Sn2GeSeTe2 (P-3m1) ((10-10) biaxial strain, ε = -1.5%) was studied in DFT-LDA, where its volume equals 27.1 Å³/atom.
Al3As2Sb (P3m1) was studied in r2SCAN meta-GGA, where its direction-averaged hole mass m_h (harmonic mean) equals 0.256 m_0, its Voigt–Reuss–Hill shear modulus equals 39.77 GPa, its Hill Young's modulus E_H equals 99.75 GPa, its elastic stiffness coefficient c11 equals 126.9 GPa and its elastic stiffness coefficient c12 equals 40.30 GPa.
Within DFT-LDA, RuIr3O8 (R-3) ((11-20) biaxial strain, ε = +3%) (remark: doubtful) is found to have a density of electronic states g(E) within roughly 0.4 eV on either side of the Fermi level of 0.627 states/eV per atom.
Within RPBE, CaHg5 (P6/mmm) is found to have a calculated bandgap of 0.00 eV. As measured, CaHg5 (phase not stated) has a band gap of 0 eV (a metal, no gap).
Cd2HgTe3 (I-4m2) ((001) biaxial strain, ε = -0.8%) was studied in r2SCAN meta-GGA (remark: without LO-TO splitting), where its top zone-centre optical mode equals 149 cm⁻¹.
Within DFT-LDA, CaMg2AsBi (P3m1) is found to have a m_e* of 0.09 m_0.
BaSr2Sn3O9 (P-3m1) was studied in rigid-ion Morse (force field), where its lowest zone-center optical phonon frequency (negative if imaginary) equals 98.63 cm⁻¹.
Within DFT (PBE), ZnCoTe2 (Pmmm) is found to have a magnetic moment of 0.00 Bohr magnetons per atom.